bare (0001) face of ruthenium, reaction [C2H3O2]* + HfI4 → I* + [C2H3O2]HfI3* at a full inhibitor layer of acetic acid (bound by AcOH → C2H3O2* + ½ H2; 7.6 per nm²), less one molecule per cell,, 10 Pa gas pressure, 1.57 nm² cell
functional: transition-state theory on optB88-vdW//r²SCAN+rVV10
remark: not checked against measurements; a higher saddle may lie on the way; from a constrained structure, not a true saddle; the top may be a constrained point on the way into the layer; with estimated vibrations
log10 of the rate constant of the reaction from the adsorbed state in s⁻¹ (250 °C): 6.6

otherwise clean Si(001)-2×1, with its top layer of Ge, reaction SiCl2* → SiCl* + Cl* (decomposition of an adsorbed fragment; the group's Cl moves to a surface Ge atom that is bonded to its site) bridging neighbouring atoms of two dimers in one row (Ge and Ge), 2.36 nm² cell
functional: r²SCAN+rVV10
remark: the reference surface relaxed to a lower form
Cl-Ge distance at the transition state (a bond that the reaction forms): 2.31 Å
Si-Cl distance at the transition state (a bond that the reaction breaks): 2.92 Å
lower bound on the transition state's imaginary frequency: 106 cm-1